We ran r2SCAN+rVV10 on C4H10N4S2 (P21/c) and found that its Bader partial charge averaged over C sites is 0.41 e, its Bader partial charge averaged over H sites is 0.33 e, its Bader partial charge averaged over N sites is -1.30 e and its Bader partial charge averaged over S sites is 0.16 e.
We ran r2SCAN on BaCu2Zn (Pmmn) and found that its Bader partial charge averaged over Ba sites is 1.13 e, its Bader partial charge averaged over Cu sites is -0.47 e and its Bader partial charge averaged over Zn sites is -0.19 e.
We ran r2SCAN+rVV10 on NbAg3Te4 (P-43m) and found that its Bader partial charge averaged over Ag sites is 0.04 e, its Bader partial charge averaged over Nb sites is 1.32 e and its Bader partial charge averaged over Te sites is -0.36 e.
When Pt2LaCa (Amm2) is calculated with r2SCAN, the Bader partial charge averaged over Ca sites is 1.38 e, the Bader partial charge averaged over La sites is 1.53 e and the Bader partial charge averaged over Pt sites is -1.46 e.
When In2CaN2 (R-3m) is calculated with r2SCAN, the Bader partial charge averaged over Ca sites is 1.47 e, the Bader partial charge averaged over In sites is 0.94 e and the Bader partial charge averaged over N sites is -1.67 e.
We ran r2SCAN+rVV10 on AuBa2At (R-3m) and found that its Bader partial charge averaged over Ba sites is 1.24 e, its Bader partial charge averaged over Au sites is -1.62 e and its Bader partial charge averaged over At sites is -0.85 e.
When TiRh5Ga2 (I4/mmm) is calculated with r2SCAN, the Bader partial charge averaged over Ti sites is 1.57 e, the Bader partial charge averaged over Rh sites is -0.56 e and the Bader partial charge averaged over Ga sites is 0.62 e.
We ran r2SCAN on Ag2Au4Zn5 (P2/m) and found that its Bader partial charge averaged over Ag sites is 0.07 e, its Bader partial charge averaged over Au sites is -0.59 e and its Bader partial charge averaged over Zn sites is 0.45 e.
When Cu3Fe4P6O24 (P-1) is calculated with r2SCAN+U, the Bader partial charge averaged over Cu sites is 1.36 e, the Bader partial charge averaged over Fe sites is 2.04 e, the Bader partial charge averaged over P sites is 3.89 e and the Bader partial charge averaged over O sites is -1.48 e.
When Al4Zn5 (I4/mmm) is calculated with r2SCAN, the Bader partial charge averaged over Zn sites is -0.33 e and the Bader partial charge averaged over Al sites is 0.41 e.
We ran r2SCAN on Rb3AsF7 (P4/mbm) and found that its Bader partial charge averaged over Rb sites is 0.91 e, its Bader partial charge averaged over As sites is 2.53 e and its Bader partial charge averaged over F sites is -0.75 e.
When UCa2Li2S6 (C2/m) is calculated with r2SCAN, the Bader partial charge averaged over Li sites is 0.91 e, the Bader partial charge averaged over Ca sites is 1.52 e, the Bader partial charge averaged over U sites is 2.19 e and the Bader partial charge averaged over S sites is -1.17 e.
We ran r2SCAN on BaCO3 (C2/m) and found that its Bader partial charge averaged over Ba sites is 1.69 e, its Bader partial charge averaged over C sites is 2.33 e and its Bader partial charge averaged over O sites is -1.34 e.
We ran r2SCAN+U on Co2NiAsO6 (R3) and found that its Bader partial charge averaged over Ni sites is 1.37 e, its Bader partial charge averaged over Co sites is 1.47 e, its Bader partial charge averaged over As sites is 2.82 e and its Bader partial charge averaged over O sites is -1.19 e.
We ran r2SCAN+rVV10 on CrFeRbTe3 (P21/m) and found that its Bader partial charge averaged over Rb sites is 0.79 e, its Bader partial charge averaged over Fe sites is 0.58 e, its Bader partial charge averaged over Cr sites is 1.02 e and its Bader partial charge averaged over Te sites is -0.79 e.
When SmZn3 (Pnma) is calculated with r2SCAN, the Bader partial charge averaged over Sm sites is 1.42 e and the Bader partial charge averaged over Zn sites is -0.47 e.
We ran r2SCAN+rVV10 on La7BiBr12 (R-3m) and found that its Bader partial charge averaged over La sites is 1.46 e, its Bader partial charge averaged over Bi sites is -1.44 e and its Bader partial charge averaged over Br sites is -0.73 e.
We ran r2SCAN+rVV10 on Y4GeSbSe2 (P2/m) and found that its Bader partial charge averaged over Y sites is 1.74 e, its Bader partial charge averaged over Ge sites is -2.12 e, its Bader partial charge averaged over Sb sites is -1.80 e and its Bader partial charge averaged over Se sites is -1.53 e.
When CaSrBa3 (Cmcm) is calculated with r2SCAN, the Bader partial charge averaged over Ba sites is 0.39 e, the Bader partial charge averaged over Sr sites is -0.28 e and the Bader partial charge averaged over Ca sites is -0.89 e.
We ran r2SCAN on ZnCu2Y6 (Immm) and found that its Bader partial charge averaged over Y sites is 1.04 e, its Bader partial charge averaged over Cu sites is -1.95 e and its Bader partial charge averaged over Zn sites is -2.33 e.
We ran r2SCAN on PdK2RbF5 (P4/mbm) and found that its Bader partial charge averaged over Rb sites is 0.90 e, its Bader partial charge averaged over K sites is 0.89 e, its Bader partial charge averaged over Pd sites is 1.04 e and its Bader partial charge averaged over F sites is -0.74 e.
We ran r2SCAN+U on Ti2In3FeO10 (P21) and found that its Bader partial charge averaged over Fe sites is 1.96 e, its Bader partial charge averaged over In sites is 1.96 e, its Bader partial charge averaged over Ti sites is 2.40 e and its Bader partial charge averaged over O sites is -1.27 e.
We ran r2SCAN on Zn2AuMg3 (Cmmm) and found that its Bader partial charge averaged over Mg sites is 1.57 e, its Bader partial charge averaged over Au sites is -2.14 e and its Bader partial charge averaged over Zn sites is -1.29 e.
When Bi2AlGa (R3m) is calculated with r2SCAN+rVV10, the Bader partial charge averaged over Ga sites is 0.30 e, the Bader partial charge averaged over Al sites is 1.55 e and the Bader partial charge averaged over Bi sites is -0.92 e.